[HSE03] CoPdAu2In (space group P3m1, No. 156), neutral antisite Co on the Au sublattice (Co_Au) (8-fold site), 30 atoms/cell: density of electronic states g(E) within roughly 0.4 eV on either side of the Fermi level = 0.391 states/eV per atom, DOS spin polarization near E_F = -0.93 %, M_tot per cell = 2.223 μ_B, maximum site-projected spin moment = 2.180 μ_B